Within r2SCAN, CoNiAu2Cu2In2 (Pmmm) (2 + 2 superlattice) (remark: not the ground state) is found to have a density of 11.94 g/cc.